Calculations on an O atom (bonded to 2 Ga and 1 Zn at 1.83 to 1.94 Å) in InGaZnO4 with an amorphous structure (defect-free quenched configuration #5) with LAK on r2SCAN geometries (remark: such values missed their lab check; a learned potential made the glass) yield a nuclear quadrupole coupling constant C_Q of ¹⁷O of 4.77 MHz.